First-principles data

| formula | system | theory | calculated minimum direct band gap [eV] |
|---|---|---|---|
| CdPbO2 | 2D sheet, under an in-plane biaxial strain of -1% | DFT (PBEsol) | 2.797 |